- amorphous SiO₂ with 4.1×10¹⁴ OH/cm², trihydrido(trimethylamine)aluminium adsorbed on a full inhibitor layer of (dimethylamino)trimethylsilane (bound by SiMe3(NMe2) + H* → SiC3H9* + C2H7N; 2.8 per nm²), 1.45 nm² cell: transition-state theory on optB88-vdW//r²SCAN+rVV10 (remark: not checked against measurements; one patch of a glass that a learned potential made; the slab has a lower form; with estimated vibrations) log10 of the rate constant of molecular desorption in s⁻¹ (150 °C) 10.5, log10 of the rate constant of molecular desorption in s⁻¹ (250 °C) 11.7, log10 of the rate constant of molecular desorption in s⁻¹ (350 °C) 12.4
- bare TiN(100) surface, bis(ethylcyclopentadienyl)ruthenium adsorbed on a full inhibitor layer of 1-octanethiol (bound by OctSH → C8H17S* + ½ H2; 5.6 per nm²), less one molecule per cell,, 1.78 nm² cell: transition-state theory on r²SCAN+rVV10 (remark: not checked against measurements; the reference layer relaxed to a lower form; with estimated vibrations) log10 of the rate constant of molecular desorption in s⁻¹ (150 °C) 12.8
- bare (110) face of tungsten, tricarbonyl(cycloheptatriene)molybdenum adsorbed on a full inhibitor layer of pyridine (bound by pyridine → C5H4N* + ½ H2; 4.7 per nm²), 1.48 nm² cell: transition-state theory on rev-vdW-DF2//r²SCAN+rVV10 (remark: not checked against measurements; with estimated vibrations) log10 of the rate constant of molecular desorption in s⁻¹ (150 °C) 12.8
- amorphous Ta₂O₅ with 4.7×10¹⁴ OH/cm², tricarbonyl(trimethylenemethane)ruthenium adsorbed on a full inhibitor layer of butylphosphonic acid (bound by BuPO3H2 + OH* → PC4H10O3* + H2O; 4.7 per nm²), 1.27 nm² cell: transition-state theory on r²SCAN+rVV10 (remark: not checked against measurements; one patch of a glass that a learned potential made; the slab has a lower form; with estimated vibrations) log10 of the rate constant of molecular desorption in s⁻¹ (150 °C) 12.4
- β-Si3N4(0001) with 6.0 OH and 6.0 NH per nm², carrying the product of O-H* + Mo(NtBu)2(NMe2)2 → O-Mo(NtBu)2(NMe2)* + HNMe2, H2 adsorbed, 1.50 nm² cell: transition-state theory on r²SCAN+rVV10 (remark: not checked against measurements; the precursor's own reaction is doubtful; the slab has a lower form) log10 of the rate constant of molecular desorption in s⁻¹ (350 °C) 13.1, log10 of the rate constant of molecular desorption in s⁻¹ (450 °C) 13.0
- bare Ru(0001), HfCl4 adsorbed on a full inhibitor layer of 1-hexene (bound by BuCHCH2 → C6H11* + ½ H2; 4.4 per nm²), 1.57 nm² cell: transition-state theory on rev-vdW-DF2//r²SCAN+rVV10 (remark: not checked against measurements; with estimated vibrations) log10 of the rate constant of molecular desorption in s⁻¹ (150 °C) 12.8
- Si₀.₅Ge₀.₅(100) surface with each dimer's Si bearing OH and its Ge bearing H, on alternate sides of the dimer row, HfCl4 adsorbed on a full inhibitor layer of (dimethylamino)trimethylsilane (bound by SiMe3(NMe2) + H* → SiC3H9* + C2H7N; 3.3 per nm²), 1.22 nm² cell: transition-state theory on ωB97M-V//r²SCAN+rVV10 (remark: not checked against measurements; one random arrangement of the alloy; with estimated vibrations) log10 of the rate constant of molecular desorption in s⁻¹ (150 °C) 12.9
- a-HfO₂ at 6.7 OH nm⁻² with surface-bound O-MoH(C₅H₅)₂* from the Cp2MoH2 + O-H* step with H₂ elimination, H2 adsorbed, 1.19 nm² cell: transition-state theory on ωB97M-V//r²SCAN+rVV10 (remark: not checked against measurements; one patch of a glass that a learned potential made; the reference surface relaxed to a lower form) log10 of the rate constant of molecular desorption in s⁻¹ (150 °C) 12.8, log10 of the rate constant of molecular desorption in s⁻¹ (250 °C) 12.9, log10 of the rate constant of molecular desorption in s⁻¹ (350 °C) 13.0, log10 of the rate constant of molecular desorption in s⁻¹ (450 °C) 13.0
- w-CoO(0001) with a bridging OH density of 5.7 × 10¹⁴ cm⁻² (Co native oxide model), tetrakis(dimethylamido)hafnium adsorbed on a full inhibitor layer of ethanol (bound by EtOH + OH* → C2H5O* + H2O; 5.7 per nm²), less one molecule per cell,, 1.40 nm² cell: transition-state theory on r²SCAN+rVV10 (remark: not checked against measurements; with estimated vibrations) log10 of the rate constant of molecular desorption in s⁻¹ (150 °C) 12.5
- Si(100)-(2×1), with one H on each dimer atom, bis(tert-butylimido)bis(dimethylamido)molybdenum adsorbed, 2.36 nm² cell: transition-state theory on ωB97M-V//r²SCAN+rVV10 (remark: not checked against measurements) log10 of the rate constant of molecular desorption in s⁻¹ (150 °C) 10.8, log10 of the rate constant of molecular desorption in s⁻¹ (250 °C) 12.5
- 4H-SiC(0001) surface with each outermost Si atom capped by a single H, tetrakis(tert-butoxo)hafnium adsorbed, 1.56 nm² cell: transition-state theory on rev-vdW-DF2//r²SCAN+rVV10 (remark: not checked against measurements; on the hexagonally stacked one of this polytype's two terraces) log10 of the rate constant of molecular desorption in s⁻¹ (150 °C) 12.1